First-principles data

1. Y2CuGe6 in Amm2, (011) surface, ending in Ge over Ge and Cu: DFT (r2SCAN) work function Φ 4.44 eV
2. baddeleyite (ZrO$_{2}$), F-for-O substitution adjacent to a F-for-O substitution: hybrid DFT (HSE06) (remark: another spin is within 0.1 eV) net spin moment at charge 0 0 μB
3. Y$_{3}$Ag$_{3}$Ga$_{8}$ in Immm, #71, neutral Ag vacancy, 4h site at (0, 0.2, 0.5), Ag-rich conditions: DFT (r2SCAN) unrelaxed formation energy E$_{f}$ 0.62 eV, change in total magnetic moment 0.0 μB
4. CaV$_{3}$Sb$_{4}$ in Fmmm, #69, dilute solid solution of niobium: DFT (r2SCAN) (remark: it replaces V; with a chemical potential of -0.47 eV for the replaced atom) enthalpy of dissolution of the solute from its elemental form -0.53 eV
5. ordered KMgAs$_{0.5}$P$_{0.5}$ in P4mm, #99, K vacancy, Wyck. 1a, frac. coords. 0 0 0, most defect-favoring growth limit: r²SCAN+rVV10 with HSE06 band edges energy of defect formation with the Fermi level at the gap centre 0.32 eV
6. Lu$_{2}$Mo$_{3}$O$_{12}$ in Pbcn, #60, Zr-for-Lu substitution: r²SCAN with HSE06 band edges (remark: further charges may be stable) free-to-bound emission linewidth at room temperature (hole capture in charge state 0) 0.47 eV
7. Ca4O(PO4)2 in P21, (100) surface, ending in Ca over CaO, 2 O and O: DFT (r2SCAN) surface energy 0.91 J m⁻²
8. La$_{3}$HfBi$_{5}$ in P6$_{3}$/mcm, #193, (11$\bar{2}$0) face, Bi-terminated, with 2 La beneath: r²SCAN+rVV10 isotropic surface stress f (tensile positive) 0.8 N/m